Relaxed structures from a DFT study of perovskite NaTaO3; (110) film at 0% biaxial strain

They can include metastable forms, forms that only their symmetry keeps from distorting, and reference structures, such as a clean host or a free molecule. Many lattices were held, and may come from another functional. Learned potentials proposed many of the starting structures, and made any amorphous part.

A crystal, started in the perovskite structure (NaTaO3), loosely relaxed in PBEsol while clamped as a (110) film:
{"group": "Pnma", "cell": {"a": 5.502, "b": 7.781, "c": 5.478}, "sites": [["Na", "4c", 0.0228, 0.75, 0.9972], ["O", "4c", 0.013, 0.25, 0.5659], ["O", "8d", 0.2123, 0.0337, 0.2118], ["Ta", "4b", 0, 0, 0.5]]}

A crystal, started in the perovskite structure (NaTaO3), loosely relaxed in PBEsol while clamped as a (110) film:
{"group": "Pnma", "cell": {"a": 5.521, "b": 7.781, "c": 5.502}, "sites": [["Na", "4c", 0.0205, 0.75, 0.4966], ["O", "4c", 0.0116, 0.25, 0.0655], ["O", "8d", 0.2163, 0.0334, 0.7159], ["Ta", "4a", 0, 0, 0]]}

A crystal, started in the perovskite structure (NaTaO3), relaxed in PBEsol while clamped as a (110) film:
{"group": "P-1", "cell": {"a": 5.486, "b": 5.514, "c": 7.789, "alpha": 89.78, "beta": 89.81, "gamma": 89.96}, "sites": [["Na", "2i", 0.003, 0.0213, 0.2501], ["Na", "2i", 0.497, 0.5215, 0.2497], ["O", "2i", 0.0649, 0.5115, 0.7499], ["O", "2i", 0.2133, 0.7864, 0.4673], ["O", "2i", 0.2136, 0.7856, 0.0328], ["O", "2i", 0.2862, 0.2857, 0.0333], ["O", "2i", 0.2868, 0.2863, 0.4665], ["O", "2i", 0.4353, 0.0128, 0.7501], ["Ta", "1c", 0, 0.5, 0], ["Ta", "1d", 0.5, 0, 0], ["Ta", "1f", 0.5, 0, 0.5], ["Ta", "1g", 0, 0.5, 0.5]]}

A crystal, started in the perovskite structure (NaTaO3), relaxed in r2SCAN+rVV10 while clamped as a (110) film:
{"group": "P-1", "cell": {"a": 5.45, "b": 5.485, "c": 7.744, "alpha": 89.71, "beta": 89.76, "gamma": 89.96}, "sites": [["Na", "2i", 0.004, 0.0284, 0.2498], ["Na", "2i", 0.4958, 0.5282, 0.2496], ["O", "2i", 0.0729, 0.5154, 0.7498], ["O", "2i", 0.2088, 0.7907, 0.4629], ["O", "2i", 0.2091, 0.7898, 0.0372], ["O", "2i", 0.2908, 0.29, 0.0374], ["O", "2i", 0.2913, 0.2905, 0.4624], ["O", "2i", 0.4272, 0.0161, 0.7501], ["Ta", "1c", 0, 0.5, 0], ["Ta", "1d", 0.5, 0, 0], ["Ta", "1f", 0.5, 0, 0.5], ["Ta", "1g", 0, 0.5, 0.5]]}

A crystal, started in the perovskite structure (NaTaO3), relaxed in LDA while clamped as a (110) film:
{"group": "P-1", "cell": {"a": 5.418, "b": 5.458, "c": 7.703, "alpha": 89.68, "beta": 89.73, "gamma": 89.96}, "sites": [["Na", "2i", 0.0044, 0.0284, 0.2501], ["Na", "2i", 0.4955, 0.5285, 0.2494], ["O", "2i", 0.0744, 0.5162, 0.7498], ["O", "2i", 0.2081, 0.7915, 0.4621], ["O", "2i", 0.2084, 0.7904, 0.038], ["O", "2i", 0.2915, 0.2906, 0.0383], ["O", "2i", 0.2921, 0.2913, 0.4614], ["O", "2i", 0.4257, 0.0171, 0.7501], ["Ta", "1c", 0, 0.5, 0], ["Ta", "1d", 0.5, 0, 0], ["Ta", "1f", 0.5, 0, 0.5], ["Ta", "1g", 0, 0.5, 0.5]]}
